Simulation summary

orthorhombic Nb$_{4}$Mn$_{3}$Fe (space group Pmmm, No. 47), under biaxial strain of +1.6% in the (010) plane / GGA-PBEsol / N(E) within ~0.2 eV of E$_{F}$: 0.644 states/eV per atom / spin polarization ratio near the Fermi energy: 42.40 % / maximum atom-resolved spin moment: 0.850 Bohr magnetons / E(ε) − E(0): 6.624 meV atom⁻¹ / mean in-plane normal stress in the tension-positive convention: 4.880 GPa
rhombohedral CaCu$_{4}$In$_{2}$Sn (space group R$\bar{3}$m, No. 166) / GGA-PBEsol / N(E) within ~0.2 eV of E$_{F}$: 0.395 states/eV per atom / G$_{Hill}$: 11.74 GPa / VRH Young's modulus: 33.01 GPa / C11: 120.8 GPa / C12: 74.57 GPa / C13: 32.00 GPa
tetragonal Zr$_{2}$FeIn (space group P4/mmm, No. 123) / GGA-PBEsol / N(E) within ~0.2 eV of E$_{F}$: 0.769 states/eV per atom / Fermi velocity averaged over the Fermi surface: 3.022 10⁵ m/s / spin polarization ratio near the Fermi energy: 25.47 % / maximum atom-resolved spin moment: 1.089 Bohr magnetons
monoclinic TaMo (space group C2/m, No. 12) / r²SCAN / N(E) within ~0.2 eV of E$_{F}$: 0.601 states/eV per atom / G$_{Hill}$: 93.55 GPa / VRH Young's modulus: 248.0 GPa / ν (Hill average): 0.326 / longitudinal sound velocity v$_{l}$ (polycrystalline): 5.126 km s⁻¹ / transverse sound velocity v$_{t}$ of the polycrystalline aggregate: 2.607 km s⁻¹
tetragonal CrCo$_{2}$CuN (space group P4/mmm, No. 123) / BEEF-vdW / N(E) within ~0.2 eV of E$_{F}$: 0.742 states/eV per atom / spin polarization ratio near the Fermi energy: -38.30 % / maximum atom-resolved spin moment: 2.028 Bohr magnetons
orthorhombic Cu$_{2}$GeTe$_{3}$ (space group Imm2, No. 44) / HSE / N(E) within ~0.2 eV of E$_{F}$: 0.071 states/eV per atom
orthorhombic WRuCoSi$_{3}$ (space group Pmm2, No. 25) / MS2 / N(E) within ~0.2 eV of E$_{F}$: 0.415 states/eV per atom
tetragonal CuBeSe$_{2}$ (space group I$\bar{4}$2d, No. 122), uniaxially strained by -0.5% along [110] / EV93 / N(E) within ~0.2 eV of E$_{F}$: 0.701 states/eV per atom
tetragonal Zr$_{2}$VSb (space group P4/mmm, No. 123), using the Zr$_{2}$NbSb cell parameters / SOGGA / N(E) within ~0.2 eV of E$_{F}$: 0.804 states/eV per atom / Fermi velocity averaged over the Fermi surface: 2.997 10⁵ m/s
monoclinic ZrV$_{2}$Te$_{4}$ (space group C2/m, No. 12) / r²SCAN / N(E) within ~0.2 eV of E$_{F}$: 0.322 states/eV per atom / maximum atom-resolved spin moment: 2.188 Bohr magnetons
LaYSbBi (space group R3m), +2% uniaxial strain along [11-20] / HSE / N(E) within ~0.2 eV of E$_{F}$: 0.095 states/eV per atom / E(ε) − E(0): 2.927 meV atom⁻¹ / longitudinal stress in uniaxial tension (+) or compression (−): 1.413 GPa
infinite-layer LaNiO$_{2}$, uniaxially strained by +2.4% along [001] / PBEsol+SOC / N(E) within ~0.2 eV of E$_{F}$: 0.322 states/eV per atom / maximum atom-resolved spin moment: 0.114 Bohr magnetons / max. abs. orbital moment on a single atom: 0.021 Bohr magnetons
orthorhombic WRu$_{2}$Co (space group Pmm2, No. 25) / r²SCAN+rVV10 / N(E) within ~0.2 eV of E$_{F}$: 0.749 states/eV per atom
Ta2ReS3Se3 (space group Cm, no. 8) / rVV10 / N(E) within ~0.2 eV of E$_{F}$: 0.393 states/eV per atom
Ta3Ru4Ti (space group I4/mmm) / r²SCAN+rVV10+SOC / N(E) within ~0.2 eV of E$_{F}$: 0.824 states/eV per atom
Mo3Sb (space group Pm-3n), +2% biaxial strain in the (001) plane / SCAN / N(E) within ~0.2 eV of E$_{F}$: 0.670 states/eV per atom
tetragonal Pb$_{4}$Rh$_{2}$Au$_{2}$CN (space group I4/mmm, No. 139) / r²SCAN+SOC (remark: doubtful) / N(E) within ~0.2 eV of E$_{F}$: 0.396 states/eV per atom
ScHfN (space group P-6m2) / DFT-LDA / N(E) within ~0.2 eV of E$_{F}$: 0.395 states/eV per atom
TiAl2 (space group Cmmm) / DFT-LDA / N(E) within ~0.2 eV of E$_{F}$: 0.449 states/eV per atom
monoclinic K$_{2}$N$_{2}$Cl (space group C2/m, No. 12) / GGA-PBEsol / N(E) within ~0.2 eV of E$_{F}$: 0.533 states/eV per atom
rhombohedral NaUO$_{4}$ (space group R$\bar{3}$m, No. 166) / GGA-PBEsol / N(E) within ~0.2 eV of E$_{F}$: 0.388 states/eV per atom
trigonal K$_{2}$PdNiH$_{6}$ (space group P$\bar{3}$m1, No. 164) / GGA-PBEsol / N(E) within ~0.2 eV of E$_{F}$: 0.106 states/eV per atom / G$_{Hill}$: 15.21 GPa / VRH Young's modulus: 38.95 GPa / C11: 39.48 GPa / C12: 14.33 GPa / C13: 5.29 GPa
Y6FeSb2 (space group P-62m) / HSE / N(E) within ~0.2 eV of E$_{F}$: 0.588 states/eV per atom / spin polarization ratio near the Fermi energy: 40.76 % / maximum atom-resolved spin moment: 2.885 Bohr magnetons
rhombohedral ordered PbGe$_{0.5}$Si$_{0.5}$ (space group R3m, No. 160), using the Sn$_{2}$GeSi cell parameters / GGA-PBEsol / N(E) within ~0.2 eV of E$_{F}$: 0.209 states/eV per atom